Calculated properties

formula	system	theory	remark	result
rupture of the silicon–carbon bond of the low-k organosilicate model compound SiF<sub>3</sub>-CH<sub>3</sub> by the F⁻ anion in an aqueous medium	3 additional explicit water molecules, 1 M etchant, associative mechanism	LC-ωPBE-D3(BJ)/SMD//B3LYP-D4	this method missed its lab check	Gibbs free energy of the reactant complex relative to the separated reactants at 25 °C 38.4 kJ/mol; Gibbs energy of the first transition state relative to the separated reactants (Si-F forms and Si-O forms, 25 °C) 96.8 kJ/mol; Gibbs free energy of the intermediate (adduct) relative to the separated reactants at 25 °C 28.5 kJ/mol; ΔG‡(TS2) with respect to the separated reactants for Si–C scission with H transfer at 25 °C 128.9 kJ/mol; Gibbs energy ΔG of the post-reactive complex relative to the reactants at infinite separation (25 °C) -93.5 kJ/mol
Mo at the [1-10]-tilt Σ11 (113) symmetric grain boundary in fcc Ir	replacing Ir, 1.17 solute atoms per nm²	LAK + Landauer transport	the same calculation in r2SCAN missed its lab check on pure metals' clean boundaries; the solute hardly binds there; the solute's site lies off the boundary plane; may not be converged	ΔRA relative to the clean boundary 0.064 fΩ m²; specific resistance 0.362 fΩ m²; mean electron reflectivity 42.1 %; Landauer G/A 1.161 ×10¹⁵ S/m²